Calculated properties

hybrid DFT (HSE06) run on WMoRu6 [P-6m2] finished: calculated band gap = 0.00 eV